Simulation summary

reactant complex of the gas-phase ligand exchange Zr(N(CH3)2)4 + Al(CH3)3 → Zr(N(CH3)2)3(CH3) + Al(N(CH3)2)(CH3)2, total electron spin 0 by ωB97X-D3(BJ) => Zr-N distance (bond that the reaction breaks) 2.30 Å, Zr-N Mayer bond order (bond that the reaction breaks) 0.46, Al-C distance (bond that the reaction breaks) 2.01 Å, Al-C Mayer bond order (bond that the reaction breaks) 0.96, Zr-C distance (bond that the reaction forms) 2.87 Å, Zr-C Mayer bond order (bond that the reaction forms) 0.20